trigonal LiSe2V in P-3m1, no. 164
functional: DFT (r2SCAN)
largest atomic magnetic moment: 1.85 μ_B
magnetic polarization J: 0.31 T
abs(P(E_F)): 100 %
E(lowest non-FM order) − E(FM): 2 meV per magnetic atom

tetragonal Ga2Ni2Y in I4/mmm, no. 139
functional: DFT (r2SCAN)
largest atomic magnetic moment: 0.35 μ_B
magnetic polarization J: 0.00 T
abs(P(E_F)): 0.0 %
E(lowest non-FM order) − E(FM): -3 meV per magnetic atom

double perovskite CuLa2MnO6
functional: DFT (r2SCAN)
largest atomic magnetic moment: 2.53 μ_B
magnetic polarization J: 0.40 T
abs(P(E_F)): 100 %
E(lowest non-FM order) − E(FM): 0.0 meV per magnetic atom

hexagonal Co4Fe5Ga in P6_3/mmc, no. 194
functional: DFT (r2SCAN)
largest atomic magnetic moment: 2.95 μ_B
magnetic polarization J: 1.97 T
abs(P(E_F)): 33 %
E(lowest non-FM order) − E(FM): 49 meV per magnetic atom